HSE06+D3 gives SbNS$_{2}$F$_{6}$ (space group C2/m) a computed direct gap E$_{g}$,dir of 3.637 eV. PBEsol gives CsRbLi2Br4 (space group Imm2) (+1.2% shear strain between [100] and [010]) a strain energy of 0.071 meV per atom and a shear stress σ$_{s}$ of 0.062 GPa.